According to harmonic transition-state theory on r2SCAN+rVV10//rev-vdW-DF2, the reaction CH3OH* → CH3O* + H* on Mo(110) precovered with 8.0 O per nm² (1.12 nm² cell) (remark: the same calculation in rev-vdW-DF2 missed its lab check on clean surfaces' barriers; any barrier to entering the layer is left out) has a log10(sr) at 300 °C, with sr the reactive sticking coefficient without blocking by the layer of 0.0.
At the harmonic transition-state theory on r2SCAN+rVV10//rev-vdW-DF2 level, the reaction Rh(acac)(cod)* + O* → Rh(cyclo[CCH2CH2CHCHCH2CH2CH])(acac)* + OH* on Rh(211) precovered with 7.9 O per nm² (1.78 nm² cell, acac: acetylacetonate, cod: 1,5-cyclooctadiene) (remark: the same calculation in rev-vdW-DF2 missed its lab check on clean surfaces' barriers; the surface itself rearranges; the layer rearranges into a higher form than its reference, and a lower one may exist; the barrier may be too high, as the path starts above the reactants' lowest state; the slab's lower magnetic state isn't used; may be too fast, as any rise to the separated fragments isn't counted) shows a log10 of the forward rate constant in s⁻¹ at 200 °C, per site at unit coverages of -7.3, a log10 of the forward rate constant in s⁻¹ at 300 °C, per site at unit coverages of -3.7 and a log10 of the forward rate constant in s⁻¹ at 400 °C, per site at unit coverages of -1.2.
At the PBEsol on r2SCAN geometries level, an Ta atom occupying an Pd site in amorphous Pd80Si20 (site-averaged) (remark: not checked against measurements; a learned potential made the glass; some hops differ from the host atom's; sites were chosen for an easy hop of the host's atom) shows a binding energy with an adjacent palladium vacancy, positive when binding is favorable of -0.19 eV.
At the harmonic transition-state theory on rev-vdW-DF2 level, Ti(CH3)Cl2(ads) → Ti(CH3)Cl(ads) + Cl(ads) on TiN(100) with mixed N/Ti termination (remark: this method missed its lab check on barriers) shows a log10 of the forward rate constant in s⁻¹ at 200 °C of 2.0, a log10 of the forward rate constant in s⁻¹ at 300 °C of 3.8, a log10 of the forward rate constant in s⁻¹ at 400 °C of 5.0 and a log₁₀(k_−1/s⁻¹), reverse step, per site with θ = 1 for each reacting adsorbate, T = 300 °C of 9.6.
At the PBEsol on HSE06 geometries level, a vacancy–Ta defect pair (VO–TaHf) in ordered Hf0.5Zr0.5O2 (Pc, No. 7) (polar orthorhombic phase, Hf and Zr in alternate (001) planes, charge 0, spin 1/2, on the O site with 2 Hf and 2 Zr at a mean 2.19 Å, about C1 symmetry, nucleus: Zr with 6 O at 2.07 to 2.21 Å, 3.32 Å from the atom with the most spin) (remark: hardly checked against measurements for such a metal; the isotropic part is numerically unsure by about 3 MHz; the isotropic part lacks core polarization) shows an a_iso(⁹¹Zr) of 8.29 MHz.
According to RPBE//rev-vdW-DF2, the reaction HfCp2Cl2* + H* → HfCpCl2* + CpH* on Hf/N-terminated HfN(100) (remark: a lower minimum lies just before the saddle; only an estimate, as no saddle converged) has an activation barrier from reactants adsorbed at infinite separation of 1.83 eV.
At the PBE0-D3(BJ)//ωB97X-D3(BJ) level, an intermediate of the gas-phase ligand exchange WBr5 + TiCl4 → WBr4Cl + TiBrCl3 (doublet, with both the old and the new bonds) (remark: not checked against measurements; strong spin-orbit coupling is left out) shows a H_rel (298 K, separated reactants as zero) of -29.9 kJ mol⁻¹.
According to HSE06 + one-dimensional multiphonon theory, a vacant O site (VO) in theta-alumina (O site with 3 Al ligands, mean bond length 1.79 Å, net spin moment 1 μB when the charge is +1 and 0 μB when it is 0, metastable geometry at charge +1) (remark: one charge is never the lowest (negative U); such values missed their lab check badly, and real capture can be far faster) has a direct non-radiative multiphonon capture cross-section for holes at room temperature, defect initially in charge state 0 of 2.7e-17 cm², a direct non-radiative multiphonon capture cross-section for holes at 150 K, defect initially in charge state 0 of 2.1e-17 cm², a direct non-radiative multiphonon capture cross-section for holes at 450 K, defect initially in charge state 0 of 4.6e-17 cm², a hole capture coefficient Cp at room temperature by direct multiphonon capture, initial charge state 0 of 1.2e-10 cm³/s and an activation energy of the hole capture cross section near 300 K for charge state 0 of 0.02 eV.